Calculated properties

Formula; Space group; System; Theory; Lowest zone-center optical phonon frequency (negative if imaginary) [cm^-1]
LaYO3; P-3m1; (10-10)-plane biaxial strain: +1%, cell clamped out of plane; DFT-r2SCAN; 66.25